Computed values

Task: estimate the r²SCAN+rVV10 result for tetrakis(dimethylamido)hafnium adsorbed on a full inhibitor layer of pivalic acid (bound by tBuCOOH + NH2* → C5H9O2* + NH3; 3.4 per nm²) on NH2/NH-terminated amorphous Si3N4 (4.3 NH2/nm², 4.3 NH/nm²) (1.16 nm² cell) (remark: not checked against measurements; one patch of a glass that a learned potential made; the slab has a lower form).
Answer: molecular E_ads, negative for exothermic adsorption -0.65 eV

Task: estimate the r²SCAN+rVV10 result for H2 adsorbed on a full inhibitor layer of hexamethyldisilazane (bound by SiMe3(NHSiMe3) + H* → SiC3H9* + SiC3H11N; 0.7 per nm²) on methyl-terminated amorphous SiO2 with residual OH (2.8 Si-CH3 and 1.4 OH per nm²), a model of SiOCH (1.45 nm² cell) (remark: this method missed its lab check on layers' densities and losses; one patch of a glass that a learned potential made; the slab may have a lower form).
Answer: molecular E_ads, negative for exothermic adsorption -0.07 eV